First-principles data

## FeGeOS in P2_12_12_1
HSE results
N(E) within ~0.4 eV of EF: 0.082 states/eV per atom
spin polarization P close to the Fermi level: 94.16 %
maximum local spin moment: 2.029 μ_B

## YCo2Zn in R3m
GGA-PBEsol results
N(E) within ~0.4 eV of EF: 0.982 states/eV per atom
spin polarization P close to the Fermi level: -28.85 %
maximum local spin moment: 1.260 μ_B

## Pd5BiAs in P4/mmm, neutral As-on-Bi antisite defect, 28 atoms/cell
r²SCAN results
N(E) within ~0.4 eV of EF: 0.512 states/eV per atom

## Ta2MoAlN2 in P4/nmm, neutral Al vacancy, 48 atoms/cell
r²SCAN+D3(BJ) results
N(E) within ~0.4 eV of EF: 0.264 states/eV per atom

## Mg5Al9 in R-3m, neutral Mg-on-Al antisite defect (site 1 of 3), 56 atoms/cell
GGA-PBEsol results
N(E) within ~0.4 eV of EF: 0.416 states/eV per atom

## Co2ZnB in P2_1/m
HSE results
N(E) within ~0.4 eV of EF: 0.355 states/eV per atom

## Pt2Pd8Sn in P-1, neutral Pt vacancy, 33-atom cell
HSE03 results
N(E) within ~0.4 eV of EF: 0.898 states/eV per atom

## CrCo2Zn2 in I4/mmm
BEEF-vdW results
N(E) within ~0.4 eV of EF: 0.759 states/eV per atom

## ordered Mg0.5Zn0.5Ga3 in P4/mmm, neutral Ga vacancy (next to 8 Ga and 4 Mg), 32 atoms/cell
LDA+SOC results
N(E) within ~0.4 eV of EF: 0.380 states/eV per atom

## rock-salt InAs in Fm-3m, Co substituting for In, 1 in 27
optPBE-vdW results
remark: doubtful
N(E) within ~0.4 eV of EF: 0.502 states/eV per atom

## Fe10CoPd in C2/m
r²SCAN+rVV10 results
N(E) within ~0.4 eV of EF: 0.523 states/eV per atom
spin polarization P close to the Fermi level: -50.15 %
maximum local spin moment: 3.010 μ_B
mixing energy relative to Fe5Co and Fe5Pd in the Cmmm structure: 3.785 meV per atom

## Ta10Ga6C in P-31m, neutral Ta vacancy (site 2 of 3), 34 atoms/cell
HSE results
N(E) within ~0.4 eV of EF: 0.361 states/eV per atom

## Hf5Ti3C2N4 in P1
HSE results
N(E) within ~0.4 eV of EF: 0.247 states/eV per atom

## Ca2RhAu3Ga4 in P-4m2, neutral Rh-on-Au antisite defect (5-fold site), 30 atoms/cell
BEEF-vdW results
N(E) within ~0.4 eV of EF: 0.453 states/eV per atom

## SrMg5 in P6/mmm
HISS results
N(E) within ~0.4 eV of EF: 0.480 states/eV per atom

## Zr3ZnIn2 in P4/mmm
optPBE-vdW results
N(E) within ~0.4 eV of EF: 0.724 states/eV per atom

## HfSTe in P2_1/m, N-on-S substitution, 1 of 8 replaced
rVV10 results
N(E) within ~0.4 eV of EF: 0.206 states/eV per atom

## Ag7Al3 in P1, neutral Al vacancy (site 1 of 3), 30-atom cell
HSE results
N(E) within ~0.4 eV of EF: 0.250 states/eV per atom

## Zr2Cu2GeSiSb2 in P-4m2, neutral Cu-on-Zr antisite defect, 32 atoms/cell
GGA-PBEsol results
N(E) within ~0.4 eV of EF: 0.302 states/eV per atom

## Hf3TaSe8 in P-3m1, neutral Se vacancy (site 1 of 4), 36-atom cell
rVV10 results
N(E) within ~0.4 eV of EF: 0.414 states/eV per atom

## Sr2PdCuAs2 in P-6m2, neutral Cu-on-Pd antisite defect, 24 atoms/cell
HSEsol results
N(E) within ~0.4 eV of EF: 0.133 states/eV per atom

## Sr2MgZn in Fm-3m
HSE12 results
N(E) within ~0.4 eV of EF: 0.654 states/eV per atom

## YRuIrSi2 in I-4m2
HSE results
N(E) within ~0.4 eV of EF: 0.271 states/eV per atom

## Sr3CaAl8 in Cm, La substituting for Sr (next to 12 Al, 1 Ca and 3 Sr), 1 in 9
GGA-PBEsol results
N(E) within ~0.4 eV of EF: 0.511 states/eV per atom

## VWPt6 in P-6m2
GGA-PBEsol results
N(E) within ~0.4 eV of EF: 0.857 states/eV per atom

## Ta3V2Si in Cmmm
OFR2 results
N(E) within ~0.4 eV of EF: 0.972 states/eV per atom

## RhSn2 in I4/mcm, As substituting for Sn, 25% As
GGA-PBEsol results
N(E) within ~0.4 eV of EF: 0.444 states/eV per atom

## TaPtSSe3 in P3m1, As-on-Se substitution (site 3 of 3), 1 of 12 replaced
HSE06+D3(BJ) results
N(E) within ~0.4 eV of EF: 0.369 states/eV per atom

## Y2Ir3PdGa4 in P-4m2
mBEEF results
N(E) within ~0.4 eV of EF: 0.514 states/eV per atom

## BaCaCoN2 in C2/m
GGA-PBEsol results
N(E) within ~0.4 eV of EF: 0.574 states/eV per atom
spin polarization P close to the Fermi level: -41.05 %
maximum local spin moment: 0.739 μ_B

## niobium diselenide in Cm, As-on-Se substitution (site 2 of 2), 1 of 24 replaced
BEEF-vdW results
remark: doubtful: the cells may differ in a second way, such as a distortion that only some of them made, so their differences needn't come from the stated change
N(E) within ~0.4 eV of EF: 0.680 states/eV per atom

## AuCu2 in I4/mmm, Ag-on-Au substitution, Ag doping level: 6.25%
GGA-PBEsol results
N(E) within ~0.4 eV of EF: 0.312 states/eV per atom